Simulation summary

Within hybrid DFT (HSE06), K2Pb(OH)6 (potassium hexahydroxyplumbate) in R-3 is found to have a calculated band gap of 3.81 eV.

In3GaSe3 in Pnnm was studied in hybrid DFT (HSE06), where its calculated band gap equals 1.04 eV.

Within r2SCAN+rVV10, Bi12Te17 in C2/m (spin-paired calculation) is found to have a calculated band gap of 0.00 eV.

LiLu15Ti7WO40 in P1 was studied in r2SCANh, where its volume equals 13.9 Å³/atom.